Q: What does DFT-r2SCAN give for a Sn–S defect pair (Sn_{Ge}–S_{Ge}) in α-Ge (at the experimental lattice parameters, charge state +2) (remark: such values missed their lab check; one k-point can split like atoms by about 0.3 eV)?
A: The initial-state Ge 2p binding-energy shift from the perfect crystal (mean over 2 atoms 3.1 Å from the defect's centre) is 1.19 eV, the initial-state Ge 2p binding-energy shift from the perfect crystal (mean over 2 atoms 3.2 Å from the defect's centre, the lower in value of 2 sorts there) is 0.34 eV, the initial-state Ge 2p binding-energy shift from the perfect crystal (one atom 3.2 Å from the defect's centre, the higher in value of 2 sorts there) is 1.21 eV, the initial-state Ge 2p binding-energy shift from the perfect crystal (one atom 3.3 Å from the defect's centre) is 0.35 eV, the initial-state Ge 2p binding-energy shift from the perfect crystal (mean over 5 atoms 4.2 Å from the defect's centre) is 0.48 eV and the initial-state Ge 2p binding-energy shift from the perfect crystal (one atom 5.0 Å from the defect's centre) is 0.44 eV.